LiCoTiO4 (space group Imma, No. 74); r2SCAN+rVV10; crystal density 4.41 g/cm^3; energy relative to competing phases 29 meV/atom; cohesive energy of the solid 5.72 eV per atom
PbLa2S4 (space group P-4, No. 81); r2SCAN+rVV10; crystal density 6.03 g/cm^3; energy relative to competing phases 1 meV/atom; cohesive energy of the solid 5.41 eV per atom
InSnTe (space group P3m1, No. 156); DFT (PBEsol); crystal density 6.84 g/cm^3; electronic DOS g(EF) 0.52 per eV per atom
Li7AuN2 (space group Cmmm, No. 65); r2SCAN+rVV10; average volume per atom 13 Å3/atom
MgHgPb (space group I4mm); r2SCAN meta-GGA; integrated solar absorptance A_sol of an optically flat surface 17 %; −ε1/ε2 at 532 nm 1.54; optical reflectance for 532 nm light 81 %; visible light transmission (VLT) at 10 nm film thickness 17 %; reflectance contrast between polarisations at 532 nm 1 points; ratio of the second-largest to the largest principal plasma energy 1
Sb2As2O3Cl6 (space group P-4, No. 81); r2SCAN+rVV10; formation enthalpy -1.1 eV per atom
silver orthoarsenate (space group P-43n, No. 218); r2SCAN meta-GGA; net magnetization 0.0 μ_B/atom
rocksalt indium mononitride (space group Fm-3m, No. 225); r2SCAN meta-GGA; formation enthalpy 0.1 eV per atom [experimental value: InN (wurtzite, P63mc): formation enthalpy = -4.6 kcal/mol (298 K)]
Li6ZnO4 (space group P42/nmc, No. 137); r2SCAN+rVV10; static εr 8
CaAuIn2 (space group Cmcm, No. 63); r2SCAN meta-GGA; crystal density 8.19 g/cm^3; energy relative to competing phases -21 meV/atom; cohesive energy of the solid 3.21 eV per atom; electronic DOS g(EF) 0.27 per eV per atom
TaIO2F4 (space group C2, No. 5); r2SCAN+D4; net magnetization 0.0 μ_B/atom
CaNbO3(OH) (space group Pca21); r2SCAN meta-GGA; net magnetization 0.0 μ_B/atom
HgZnCr2O8 (space group C2/m, No. 12); r2SCAN meta-GGA; formation enthalpy -1.6 eV per atom
ThBC (space group C2/m, No. 12); DFT (PBEsol); logarithmic average phonon frequency ω_log 26.7 meV; defect-free London length λL 60 nm; coherence length ξ of the defect-free superconductor 96 nm; superconducting gap variation over the Fermi surface 35 %; λ × mean-squared phonon energy 1186 meV²
RbSe (space group P63/m, No. 176); r2SCAN meta-GGA; calculated band gap Eg 0.0 eV
zinc metavanadate (space group Pm, No. 6); r2SCAN meta-GGA; high-frequency dielectric constant ε∞ 4.24; lowest optic-mode frequency ω_opt,min 107 1/cm; max. Gamma-point phonon frequency (incl. LO/TO splitting) 1083 1/cm; greatest of the three principal refractive indices 2.18; largest principal component of the Born dynamical charge on vanadium 6.04 e
WRe2B (space group Cmcm, No. 63); r2SCAN meta-GGA; net magnetization 0.0 μ_B/atom
bismuth(III) iodide (space group C2/m, No. 12); r2SCAN+D4; average electron effective mass 0.53 m₀
lanthanum aluminum oxide (space group I4/mcm, No. 140); r2SCAN meta-GGA; crystal density 6.52 g/cm^3; energy relative to competing phases -70 meV/atom; cohesive energy of the solid 6.83 eV per atom [experimental value: LaAlO3 (pseudocubic perovskite, R-3c): density = 6.51 g/cm³ (single crystal, 298 K)]
lanthanum orthoniobate (space group Cmc21, No. 36); DD-r2SCANH with spin-orbit coupling; DD-r2SCANH minimum direct gap minus fundamental gap 0.19 eV
Li3NiNCl (space group Imm2); DFT (PBEsol); intrinsic resistivity at 300 K 4 uOhm cm
GaThN (space group Cmcm); r2SCAN+rVV10; net magnetization 0.0 μ_B/atom
BaTb2MgO5 (space group Immm, No. 71); r2SCAN, quasi-harmonic to first order; mean linear thermal expansion coefficient at 300 K from r2SCAN 12.2 ppm/°C; r²SCAN mean coefficient of linear thermal expansion (CLTE) between 300 and 1000 K 13.4 ppm/°C; thermodynamic Gruneisen parameter γth at T = 300 K from the r2SCAN meta-GGA 2.01; αV BT (300 K, r²SCAN) 4.93 MPa/K
Ga5GeP3S (space group C2221, No. 20); r2SCAN, of the electrons alone, at long wavelengths; optical index n 3.166; birefringence Δn 0.043
cubic antiperovskite Ba3SnN; r2SCAN meta-GGA; calculated band gap Eg 0.0 eV
CdSiSe2S (space group C2221, No. 20); r2SCAN meta-GGA; formation enthalpy -0.7 eV per atom
LiSi6S (space group R-3m); r2SCAN+rVV10; formation enthalpy -0.3 eV per atom
scandium oxyiodide (space group P4/nmm, No. 129); r2SCAN meta-GGA; electron DOS mass 5.87 m₀; m*e along the lightest axis 2.05 m₀; largest principal value of the conduction-band effective mass tensor 2.62 m₀; splitting between the lowest and next conduction bands at the conduction band minimum 0.09 eV; m*_DOS,h 3.60 m₀; minimum eigenvalue of the hole effective-mass tensor 0.40 m₀
Pt2TeBr2 (space group I-4m2); r2SCAN+D4; average volume per atom 27 Å3/atom
double perovskite Ba2CoMoO6; a learned potential, quasi-harmonic to first order, on a structure that the potential relaxed and DFT didn't; direction-averaged linear CTE at 300 K (MLIP) 10.1 ppm/°C; mean linear thermal expansion coefficient from 300 to 1000 K predicted by a machine-learning potential 11.2 ppm/°C; thermodynamic Grüneisen parameter at 300 K computed with a machine-learned interatomic potential 1.68; αV KT (300 K, ML potential) 4.33 MPa/K; linear thermal expansion coefficient along the a axis at 300 K from a machine-learning potential 10.1 ppm/°C; MLIP-predicted axial thermal expansion coefficient αb at 300 K 10.1 ppm/°C
Hf3ZrSn2C2 (space group P3m1, No. 156); r2SCAN meta-GGA; integrated solar absorptance A_sol of an optically flat surface 46 %; −ε1/ε2 at 450 nm 0.00; optical reflectance for 450 nm light 49 %; reflectance contrast between polarisations at 450 nm 2 points
V2Pd (space group Fmmm); r2SCAN meta-GGA; crystal density 8.39 g/cm^3; energy relative to competing phases 42 meV/atom; cohesive energy of the solid 4.64 eV per atom; electronic DOS g(EF) 0.97 per eV per atom